DFT-r2SCAN predicts that the (20-21) surface of NbCu2LiS4 (space group P3_1) (remark: may be polar) has a surface energy of 0.51 J/m2. DFT-r2SCAN predicts that Ga19Ca5Si (space group I4) has a density of 5.21 g/cm³, an energy above competing phases of 17 meV/atom, a cohesive energy of 3.16 eV/atom and a states at Fermi level of 0.21 per eV per atom.